First-principles data

NaAuO2 (#12) was studied in HSE06 hybrid DFT, where its calculated minimum direct band gap equals 3.49 eV and its crystallographic density Dx equals 7.70 g/cm3.
Within a learned potential, Reuss's bound at 300 K, on a structure that the potential relaxed and DFT didn't, Cu2ZnAl (Pnma) is found to have a Reuss-averaged bulk modulus BR at 300 K (ML potential) of 110.1 GPa.
CaBiO2Br (#11) was studied in HSE06 hybrid DFT, where its net magnetization equals 0.00 μ_B/atom.
Within r2SCAN meta-GGA, SrHf3Sn5 (P6/mmm) is found to have a heat of formation of -0.32 eV per atom.
NaCaAs (#129) was studied in rev-vdW-DF2, where its heat of formation equals -0.90 eV per atom.
Within a learned potential, on a structure that the potential relaxed and DFT didn't, Y2C3O9 (Cm) is found to have a volume of the MLFF-optimized structure without DFT optimization of 11.79 Å3/atom, a MLIP formation energy (MLIP-relaxed structure, no DFT relaxation) of -2.468 eV per atom and a ΔE_MLIP vs. competing phases (MLIP-relaxed, not DFT-relaxed) of 61 meV per atom.
Within r2SCAN meta-GGA, Sn3Si (#216) is found to have a net magnetization of 0.00 μ_B/atom.
Within r²SCAN, from the optical spectrum, Ca3Ga2Si4 (P-62m) is found to have a ħω_p (Drude) of 4.12 eV.
Within r²SCAN with the coupling to phonons, Rh3H8 (Pm-3m) is found to have a γ (r2SCAN) of 13.04 mJ/(mol K²).
MgZrF6 (#148) was studied in r2SCAN meta-GGA, where its crystallographic density Dx equals 3.12 g/cm3, its formation energy with respect to competing phases equals -3 meV per atom and its cohesion energy equals 5.55 eV per atom.
Within r2SCAN meta-GGA, LiCdBS3 (P31) is found to have a heat of formation of -0.84 eV per atom.
Within r²SCAN+rVV10, PtGeSe (#29) is found to have an electron density-of-states effective mass of 0.48 m0, an electron effective mass in the lightest direction of 0.16 m0, an electron effective mass in the heaviest direction of 0.26 m0, an energy separation to the next conduction band at the CBM of 0.63 eV, a hole density-of-states effective mass of 1.00 m0 and a lowest hole effective mass in any crystal direction of 0.25 m0.